DFT results

Within DFT-LDA, C4 Ta3 W1 (space group C2/c) (uniaxial strain ∥ [100]: -0.8%) is found to have a cell volume per atom of 10.6 A^3/atom.
Al1 Cl2 Pd3 Zr2 (space group I-4m2) (P = 1 GPa) was studied in PBE+D3(BJ), where its cell volume per atom equals 19.5 A^3/atom.
Ba3 Hf2 O9 Zr1 (space group P4/mmm) was studied in GGA-PBEsol, where its cell volume per atom equals 14.5 A^3/atom.
CdSc2SnO6 (space group P-6m2) (at 9 GPa) was studied in r²SCAN+D3(BJ)-ATM, where its cell volume per atom equals 12.3 A^3/atom.